Crystal  Space group  Theory  Formation energy [eV per atom]
orthorhombic ordered Ta0.25Nb0.75N  Pmm2  MACE-MPA-0+D3(BJ) (machine-learned potential)  -1.11